Simulation summary

r2SCAN predicts that triclinic ordered Ge0.5Si0.5O2 (P1, No. 1) has a relative energy taking the Cm atomic ordering with 75% unlike-species pairs as zero of 2.029 meV atom⁻¹.